DFT results

Compound & Symmetry & Method & Surface energy [J/m²] \\
\hline
Ba₂Ca₃Si₂N₆(111̄) & C2/m & DFT (r2SCAN) & 0.70 \\